HSE predicts that a C vacancy near the interface of SiO2 on 4H-SiC(1-100) (3.7 Å into the 4H-SiC from interface 1, at a site bonded to 4 Si) (remark: one site in one model; this method missed its lab check; includes rebonding) has a vertical (-1 → -2) level relative to the valence band maximum of 4H-SiC of 3.56 eV, an E_relax after vertical transition (-1 → -2) of 0.75 eV, a vertical (-2 → -1) level relative to the valence band maximum of 4H-SiC of 2.21 eV, an E_relax after vertical transition (-2 → -1) of 0.60 eV and a configuration-coordinate difference ΔQ between the -1 and -2 charge states of 5.3 amu^½ Å.